Formula, Symmetry, Case, observed, Theory, Remark, Magnetic moment [μB/atom]
ordered CsVI1.5Br1.5, P-3m1, superlattice period 2 + 2, -, PBEsol, not the ground state, 0.60
CrPCl, -, "sheet, two layers, turned 180°, P over P", -, rev-vdW-DF2, -, 0.67
CoPdNi2, P2/m, -, -, PW91, -, 0.85
Ni3Ga, Pm-3m, -, "Ni3Ga (Pm-3m): saturation moment per atom 0.122 μB (doped with 1 at.% Fe; printed per Fe atom, magnetization)", PBE, -, 0.19
ZrCrCN, P3m1, -, -, PW91, -, 0.40
Mn6Zn2CN, P4/mmm, -, -, LDA, -, 0.85
MnFeCo, I4mm, -, -, PBEsol, -, 1.97
C15 HfCo2, -, -, -, PBEsol, -, 0.40